First-principles data

ωB97M-V//r2SCAN+rVV10 predicts that the reaction O-HfCl3* + AcOH → O-HfCl2(OAc)* + HCl (co-reactant's ligand exchange; following O-H* + HfCl4 → O-HfCl3* + HCl; the grafted Hf is bonded to one O and one OH of the surface) on OH-terminated α-cristobalite SiO2(101), 4.9 single SiOH/nm² (1.63 nm² supercell) (remark: not checked against measurements) has an adsorption energy before reaction (negative if bound) of -1.31 eV and a reaction energy (from the separated reactants to the separated products) of -0.40 eV.
rev-vdW-DF2//r2SCAN+rVV10 predicts that the etch step (*Ge)2GeCl2 + HF(g) → (*Ge)GeCl2F + *GeH (HF breaking the Ge-Ge back bond; once the site has reacted with 1 Cl2) on Cl-Ge(100) surface (2×1, 1 Cl on each dimer atom) (cell area 1.28 nm²) (remark: not checked against measurements; includes the strain of a crowded layer) has an adsorption energy before reaction (negative if bound) of -0.29 eV and a reaction energy (from the separated reactants to the product) of -0.51 eV.
rev-vdW-DF2//r2SCAN+rVV10 predicts that the etch step (*N)2(*NH)SiH + HF(g) → (*N)(*NH)SiHF + *NH (HF breaking the Si-N back bond (to *N)) on β-Si3N4(0001) surface with 6.0 Si-H and 6.0 NH groups per nm² (cell area 1.50 nm²) (remark: not checked against measurements) has an adsorption energy before reaction (negative if bound) of -0.48 eV, a reaction energy (from the separated reactants to the product) of 0.08 eV and a reaction energy (from the separated reactants to the product, at the best site found) of -0.39 eV.